Crystal & Space group & Case & Functional & Remark & Result \\
\hline
a-InGaZnO₄ model prepared by cooling at 3 K/ps & - & O atom (bonded to 3 Ga; 2.68 Å from the defect) at an O vacancy holding one H (charge +1; as H on metal; the missing O was bonded to 3 Ga; nearest metals Ga at 1.6 Å, Ga at 2.1 Å, Ga at 2.7 Å, Ga at 2.8 Å and In at 3.3 Å) & r2SCAN meta-GGA & such values missed their lab check; a learned potential made the glass; includes a lasting rearrangement of the glass & quadrupole coupling C_Q of ¹⁷O 4.94 MHz; field-gradient asymmetry η 0.68 \\
wurtzite AlN & P6₃mc & vacancy–Ge complex (Vac(Al)–Ge(Al)), charge -2, atom: N with 3 Al at 1.79 Å, 2.1 Å from the defect & HSE06 ΔSCF on r2SCAN geometries & such values missed their lab check & core-level N 1s binding-energy shift (relative to the perfect crystal) -2.64 eV \\
hydrogenated amorphous silicon carbide (SiC:H) with 42% H (modelled as Si40C44H60) & - & reaction Si-C + HF → Si-F + H-C of one molecule with one Si-C bond, at one 1.95 Å bond picked as typical, with the attacked Si bonded to 1 H and 3 C, and the leaving C to 4 Si at angles of 108°, 109° and 110° to the bond & PBE0-D3(BJ) on r2SCAN+rVV10 geometries & not checked against measurements; the glass is a bond-switching model & energy of the molecule beside the bond before it reacts (relative to the free gas and the empty glass) -0.06 eV \\
Nb(110) with 0.8 F/nm² on the terrace & - & etch step *NbF + *F → NbF2(g) (the Nb is an adatom, and takes F from the terrace), 1.23 nm² supercell & r2SCAN+rVV10 & - & Bader charge of the reacting F atom at the transition state -0.81 e \\
gaseous CH3CHF2 & - & name: 1,1-difluoroethane & ωB97M-V without VV10//ωB97X-D3(BJ) & - & dipole moment 2.29 D; mean static electronic polarizability 4.42 Å³ \\
antipolar orthorhombic (Pbca) ZrO2 with La on 12.5% of the cation sites and compensating vacancies on 3.12% of the O sites, with the dopants filling adjacent cation planes in turn, normal to the polar phase's b axis & - & stress-free, Zr28La4O62 cell & r2SCAN meta-GGA & not checked against measurements & calculated band gap (counting any defect levels) 3.81 eV \\
gaseous SnMe2(OMe)2 & - & name: dimethoxodimethyltin & ωB97X-D3(BJ) & - & Sn-C distance (center to ligand) 2.112 Å; Sn-O distance (center to ligand) 1.967 Å; C-Sn-C angle 122 degrees; smallest C-Sn-O angle 104 degrees; largest C-Sn-O angle 111 degrees; O-Sn-O angle 105 degrees \\
4H-SiC & - & O–P complex (Oᵢ–P(Si)), ground-state structure at each charge state q & r2SCAN meta-GGA & not checked against measurements & transition level above valence band (+1/-1) 1.82 eV; pressure coefficient of the transition level's height above the valence band (+1/-1) 0 meV/GPa; pressure coefficient of the transition level's depth below the conduction band (+1/-1) 2 meV/GPa \\
alpha-quartz SiO₂ & - & N–Mg complex (N(O)–Mg(Si)), charge 0, spin 1/2, about C1 symmetry, nucleus: Si with 4 O at 1.60 to 1.71 Å, 2.87 Å from the atom with the most spin & PBEsol on HSE06 geometries & - & net spin on the atom (in its Voronoi cell) 0.009 electrons \\
the gas-phase reaction SiMe3Cl + NH3 → SiMe2Cl(NH2) + CH4 & - & - & PBE0-D3(BJ) & - & reaction enthalpy at 298 K -58.9 kJ/mol; reaction entropy at 298 K and 1 bar -1 J/(mol K) \\
one Rh atom on free-standing graphene with a four-atom hole (one C and its three neighbours) whose 6 rim atoms each carry one H & - & - & HSE06+rVV10 on r2SCAN+rVV10 geometries & the same calculation in r2SCAN+rVV10 missed its lab check & energy relative to the free atom (at the transition state for passing through) -2.17 eV; energy relative to an adatom on the pristine sheet (at the transition state for passing through) -0.90 eV \\
acetylacetone (enol) adsorbed on bare monoclinic WO3(001) & - & coverage 0.92 per nm², intact & HSE06-D3//r2SCAN+rVV10 & - & adsorption energy (negative if bound) -1.19 eV \\
[Fe(SO₃)(H₂O)₅]⁺(aq) & - & octahedral, sextet, ligand bound by 1 O; ligand, in any protonation state: sulfite & B3LYP-D4/C-PCM with 12 explicit outer waters & - & mean bond length from Fe to the ligand's O 1.942 Å; mean bond length from Fe to water 2.063 Å; number of hydrogen bonds donated to the outer waters 8; number of hydrogen bonds accepted from the outer waters 4 \\
Mo(110) (clean surface) & - & reaction HfCl4 → HfCl3* + Cl* at a full inhibitor layer of aniline (bound by aniline → C6H6N* + ½ H2; 2.6 per nm²), less one molecule per cell,, 1.54 nm² surface unit cell, gas-phase pressure of 10 Pa & transition-state theory on rev-vdW-DF2//r2SCAN+rVV10 & not checked against measurements; with estimated vibrations & Arrhenius activation energy of the reaction from the adsorbed state (250 °C) 0.28 eV; log10 of the rate constant of the reaction from the adsorbed state in s⁻¹ (250 °C) 10.4; log10 of the reverse rate constant in s⁻¹ (250 °C) 10.0; log10 of the forward rate per site in s⁻¹, ignoring the reverse reaction (250 °C) 4.1 \\
Cu(111) (clean surface) & - & reaction nPrCOOH → C4H7O2* + H* (by C-H scission; nPrCOOH = butanoic acid), surface cell area 0.88 nm² & optB88-vdW//r2SCAN+rVV10 & r2SCAN+rVV10 missed its lab check on barriers & activation barrier (from the adsorbed state) 1.48 eV; transition-state energy (relative to the separated reactants) 0.79 eV \\
gas-phase ion-pair formation e⁻ + TiCp(NH2)3 → TiCp(NH2)2⁺ + NH2⁻ + e⁻ & - & - & B2GP-PLYP-D3(BJ)//ωB97X-D3(BJ) & not checked against measurements & thermochemical threshold energy at 0 K 8.72 eV \\